DFT results

r²SCAN+rVV10 predicts that (Sc, Sb) co-doped rutile TiO₂ with 4 Sc and 4 Sb on Ti sites in 8 formula units (lowest arrangement found, stress-free, space group Cmmm) (remark: not checked against measurements) has a ⟨Sb–X⟩ bond length of 1.996 Å, a shortest bond distance involving antimony of 1.946 Å, an ECoN(Sb) of 5.9, a Δr_max(Sb) from the ideal site of 0.00 Å, a ⟨Sc–X⟩ bond length of 2.088 Å and a shortest bond distance involving scandium of 2.067 Å.